First-principles data

Task: estimate the the study of a defect (r²SCAN, against HSE06's band edges, with one trapped carrier's self-interaction removed) result for lithium replacing magnesium in rhombohedral ordered Mg₀.₅Hg₀.₅O (R-3m).
Answer: defect's formation energy in mid-gap, under the growth that favours it 1.49 eV

Task: estimate the DFT-r2SCAN result for Ba2PdPt2 (Cmce).
Answer: formation energy -0.83 eV/atom

Task: estimate the DFT code (PBEsol) result for GaN: GaN with 1 C, 1 Ga and 1 O added, and 2 N removed, in charge state +1, structure 341fd0.
Answer: energy from the start -0.44 eV

Q: What does DFT-HSE06 give for Li3CaAlTe2Se2 (Pnma)?
A: The calculated least direct gap is 3.22 eV.

Q: What does VASP (PBEsol with hybrid band edges) give for aluminum-doped silicon with a dopant concentration of 10^19.95 cm⁻³, grown at 650 °C under a hydrogen partial pressure of 10^−1.5 bar and subsequently annealed at 650 °C?
A: The log10 of the holes per cm³ is 19.67, the acceptor level is 0.0327 eV, the log10 of the compensating charge per cm³ is 19.14, the log10 of the solubility per cm³ is 17.99 and the supersaturation is 0.621 eV.

Task: estimate the r²SCAN+rVV10 result for trigonal TiBrCl (P-3m1).
Answer: formation energy -1.58 eV/atom

Task: estimate the HSE06 defect energies with mass action result for tantalum-doped WS₂ with a dopant concentration of 10^19.25 cm⁻³, annealed at 425 °C after growth at 800 °C, an anion share of 0.7 and a hydrogen partial pressure of 10^−3.5 bar (remark: hydrogen from H2 or its compound with the anion, whichever gives it the lower chemical potential).
Answer: log10 of the holes per cm³ 17.99, log10 of the solubility per cm³ 20.52 and supersaturation -0.737 eV

Task: estimate the r²SCAN+rVV10 result for the (0001) face of hexagonal CsKCu₄Si₂ (P6₃/mmc).
Answer: work function 1.59 eV

Q: What does r²SCAN+rVV10 give for HgTiO3 (R-3c)?
A: The formation energy is -2.16 eV/atom.

Task: estimate the VASP (PBEsol) result for GaP with Be impurities at 10^19.6 cm⁻³, grown at 1000 °C under conditions corresponding to 0.5 on a scale from anion-poor (0) to anion-rich (1).
Answer: log10 of the holes per cm³ 19.60, acceptor level 0.0392 eV, log10 of the compensating charge per cm³ 14.78 and supersaturation -0.448 eV

Q: What does optB86b-vdW give for In3Te2Se2 (P-3m1)?
A: The exfoliation energy is 22.0 meV/Å².

Task: estimate the DFT-HSE06 result for Hg4SiSe6 (Cc).
Answer: calculated least direct gap 0.73 eV

Task: estimate the DFT-PBE result for the (111) face of B33 HfPt (Cmcm).
Answer: work function 4.11 eV

Q: What does r²SCAN+rVV10 give for monoclinic LaSnI (C2/m)?
A: The density is 5.76 g/cm³, the energy above competing phases is 137 meV/atom, the cohesive energy is 4.21 eV/atom and the states at Fermi level is 0.35 per eV per atom.

Q: What does our DFT code (PBEsol) give for SiC: 4H-SiC with 1 C and 1 N added, and 2 Si removed, structure 91e0d0?
A: The energy from the start is -0.65 eV.

Q: What does our DFT code (PBEsol) give for HfO2: polar orthorhombic HfO2 with 1 N, 1 Zr and 1 H added, and 1 Hf and 1 O removed, structure aec241?
A: The energy from the start is 0.63 eV.